Simulation summary

OTi3 (space group P-31c, No. 163) | phonons alone in PBEsol, at 300 K | 300 K mean free path of conduction electrons: 2.8 nm
Ge6Ir7Sc4 (space group Im-3m, No. 229) | phonons alone in PBEsol, at 300 K | 300 K mean free path of conduction electrons: 4.8 nm